DFT results

Crystal; Space group; Functional; Result
Mg6SSe5; #12; HSE06; mean bond length at the Se site for 6-fold coordination 2.718 Å
Ge6TeSeS4; #8; PBEsol; "mean bond length at the Se site for 6-fold coordination 2.789 Å; mean bond length at the S site for 6-fold coordination 2.750 Å"
Sn4Pb6S6TeSe3; #8; PBEsol; "mean bond length at the Se site for 6-fold coordination 3.015 Å; mean bond length at the Te site for 6-fold coordination 3.115 Å"
Pb8SeSTe6; P-1; r2SCAN; mean bond length at the Se site for 6-fold coordination 3.121 Å